We ran r²SCAN on BaSr<sub>2</sub>Pd<sub>2</sub> (P4/mbm) and found that its ε″ (interband, 3 eV) is 8.8 and its ε″ (interband, 5 eV) is 3.1.